Computed values

Crystal  System  Functional  Remark  E_th (thermochemical, 0 K) [eV]
gas-phase electron–TeS2 collision process yielding the TeS⁺ fragment ion, a neutral S atom and 2 free electrons  -  ωB97M-V//ωB97X-D3(BJ)  not checked against measurements  11.11
dissociative electron attachment to gas-phase MoH(CO)4 producing MoH(CO)3⁻ and CO  -  r2SCAN-D4//ωB97X-D3(BJ)  not checked against measurements  -1.33
gas-phase dissociative ionization e⁻ + EtC≡CEt → CH3CHCCCH2CH3 + H⁺ + 2 e⁻  parent molecule: 3-hexyne  r2SCAN-D4//ωB97X-D3(BJ)  -  16.97
gas-phase ion-pair formation e⁻ + YCp → Y⁺ + Cp⁻ + e⁻  -  B2GP-PLYP-D3(BJ)//ωB97X-D3(BJ)  not checked against measurements; a ground state's spin is unsure  8.51
gas-phase dissociative ionization e⁻ + SiMe3(tBu) → SiMe3⁺ + tBu + 2 e⁻  -  B2GP-PLYP-D3(BJ)//ωB97X-D3(BJ)  not checked against measurements  9.63
gas-phase dissociative electron attachment e⁻ + BCl2(StBu) → BCl2 + StBu⁻  -  B2GP-PLYP-D3(BJ)//ωB97X-D3(BJ)  not checked against measurements  2.40
gas-phase dissociative electron attachment e⁻ + PdCl2(PMe3) → PdCl(PMe3) + Cl⁻  -  B2GP-PLYP-D3(BJ)//ωB97X-D3(BJ)  not checked against measurements  -0.10
gas-phase electron–RuF(CO) collision process yielding the Ru(CO)⁺ fragment ion, a neutral F atom and 2 free electrons  -  CCSD(T)//ωB97X-D3(BJ)  not checked against measurements  11.93
gas-phase dissociative electron attachment e⁻ + nBuOH → CH2CH2OH⁻ + C2H5  parent molecule: 1-butanol  ωB97M-V//ωB97X-D3(BJ)  not checked against measurements  3.09
the gas-phase dissociative ionization e⁻ + SnMe3I → SnMe2I⁺ + CH3 + 2 e⁻  -  ωB97M-V//ωB97X-D3(BJ)  not checked against measurements  9.72
gas-phase dissociative ionization e⁻ + GaBr3(thf) → GaBr2(thf) + Br⁺ + 2 e⁻  thf: tetrahydrofuran  B2GP-PLYP-D3(BJ)//ωB97X-D3(BJ)  not checked against measurements  15.55
gas-phase dissociative ionization e⁻ + MeCN → CMe⁺ + N + 2 e⁻  parent molecule: acetonitrile  CCSD(T)//ωB97X-D3(BJ)  -  17.58
the gas-phase dissociative electron attachment e⁻ + GeF(OH)2 → GeF(OH)⁻ + OH  -  CCSD(T)//ωB97X-D3(BJ)  not checked against measurements  1.63
SiClBr2⁻ + Br dissociation channel of electron attachment to an isolated SiClBr3 molecule  -  PBE0-D3(BJ)//ωB97X-D3(BJ)  not checked against measurements  0.80
gas-phase dissociative ionization e⁻ + IrCp(CO)(PMe3) → IrCp(PMe3) + CO⁺ + 2 e⁻  -  r2SCAN-D4//ωB97X-D3(BJ)  not checked against measurements  17.20
gas-phase dissociative ionization e⁻ + Sn(allyl)2 → Sn(allyl)⁺ + allyl + 2 e⁻  -  ωB97M-V//ωB97X-D3(BJ)  not checked against measurements  8.16
gas-phase dissociative electron attachment e⁻ + SiMe3(OMe) → SiMe2(OMe) + CH3⁻  -  CCSD(T)//ωB97X-D3(BJ)  not checked against measurements  3.93
gas-phase dissociative ionization e⁻ + Mg(EtCp) → Mg + EtCp⁺ + 2 e⁻  -  B2GP-PLYP-D3(BJ)//ωB97X-D3(BJ)  not checked against measurements; a ground state's spin is unsure  9.70
gas-phase dissociative ionization e⁻ + (SiMe2OMe)2O → CH3Si(O)(CH3)OSi(CH3)2OCH3 + CH3⁺ + 2 e⁻  parent molecule: 1,3-dimethoxytetramethyldisiloxane  B2GP-PLYP-D3(BJ)//ωB97X-D3(BJ)  not checked against measurements  13.72
gas-phase dissociative electron attachment e⁻ + SiMe2F2 → SiMe2F⁻ + F  -  B2GP-PLYP-D3(BJ)//ωB97X-D3(BJ)  not checked against measurements  5.90
dissociation of an isolated GeOCl molecule into GeO and Cl⁻ upon capture of a free electron  -  PBE0-D3(BJ)//ωB97X-D3(BJ)  not checked against measurements  -1.91
gas-phase electron–PO2F collision process yielding the PO2⁺ fragment ion, a neutral F atom and 2 free electrons  -  PBE0-D3(BJ)//ωB97X-D3(BJ)  not checked against measurements  15.93
gas-phase electron–RuO3F collision process yielding the RuO3⁺ fragment ion, a neutral F atom and 2 free electrons  -  PBE0-D3(BJ)//ωB97X-D3(BJ)  not checked against measurements; the double hybrid and the other functionals disagree  13.95
the gas-phase dissociative ionization e⁻ + GaCpMe2 → GaMe2 + Cp⁺ + 2 e⁻  -  r2SCAN-D4//ωB97X-D3(BJ)  not checked against measurements  11.02